Simulation summary

[DFT-r2SCAN] Nb2OsB2 [P4/mnc, #128]: compression modulus = 300 GPa
[DFT-r2SCAN] La2CoAl8 [P4/mmm, #123]: compression modulus = 79 GPa
[DFT-r2SCAN] Y3Ga5HfO14 [P321, #150]: compression modulus = 146 GPa
[r2SCAN+rVV10] C7H18N2O6 [P21, #4]: compression modulus = 19 GPa